Fe13Co2Pt (space group P4/mmm, #123), nickel substitutional on iron (NiFe) (site 4 of 4), 7.69% Ni by HSE06 -> electronic density of states near the Fermi level (within about 0.4 eV) 0.304 states/eV per atom, spin polarisation in the vicinity of the Fermi level -16.61 %, total spin moment per cell 40.57 μ_B, highest spin moment of any atom 3.213 μ_B
PtAu (space group P63/mmc, #194) by PBEsol -> atomic volume 16.0 Å3/atom
La3AgO6 (space group P2/m, #10), lutetium substitutional on lanthanum (LuLa) (6-fold site), 1 in 12 by mBEEF -> calculated widest gap in the density of states around E_F 2.122 eV, calculated E_LUMO − E_HOMO 1.513 eV
LaYCu2O4(11-20) surface (space group P-3m1, #164), 9.2 Å film by vdW-DF3-opt2 -> calculated minimum vertical band gap 1.752 eV
CoNi2Al4(0001) surface (space group R-3m, #166), 12.9 Å film by vdW-DF-cx -> E_vac − E_F 4.15 eV
MoGeSi (space group P4/mmm, #123), tungsten substitutional on molybdenum (WMo) (next to 8 Ge and 2 Si), 1 in 8 by r2SCAN -> electronic density of states near the Fermi level (within about 0.4 eV) 0.153 states/eV per atom
Au5Cu (space group P-62m, #189), neutral gold vacancy (VAu) (next to 10 Au and 2 Cu), 36-atom cell by r2SCAN -> electronic density of states near the Fermi level (within about 0.4 eV) 0.313 states/eV per atom
Rb3RhH6 (space group Fm-3m, #225) by HISS -> calculated minimum vertical band gap 5.200 eV
Heusler MnCo2Ge, zinc substitutional on manganese (ZnMn), 1 in 8 by r2SCAN -> electronic density of states near the Fermi level (within about 0.4 eV) 0.466 states/eV per atom, spin polarisation in the vicinity of the Fermi level 28.62 %, total spin moment per cell 35.86 μ_B, highest spin moment of any atom 3.266 μ_B
YCuSe2 (space group P21/c, #14), neutral copper vacancy (VCu), 32-atom cell by LDA -> calculated widest gap in the density of states around E_F 1.018 eV, calculated E_LUMO − E_HOMO 0.000 eV
hexagonal perovskite rubidium cobalt trichloride(11-20) surface, 13.8 Å film by HSE06 (remark: doubtful: the reference from which the result counts may be unsound) -> surface formation energy 0.09 J/m2
CaSn2Bi2 (space group R-3m, #166) by LDA (remark: doubtful: it includes the strain energy of another functional's geometry) -> ΔH_f -0.30 eV per atom
Y2AuAg3 (space group P4mm), (110) surface, 10.4 Å film by PET-OMAD-S (machine-learned potential) -> surface formation energy 0.97 J/m2
SrBiO3 (space group R-3, #148) by HSE06 -> ΔH_f -1.82 eV per atom
BiAs3Se6(010) surface (space group P21/m, #11), 3.8 Å film by HISS+SOC -> electron affinity (EA) 3.84 eV
MgZn5S5Se (space group Pm, #6), neutral sulfur vacancy (VS) (site 5 of 5), 24-atom cell, from the pure elements by PBEsol -> E_form 3.71 eV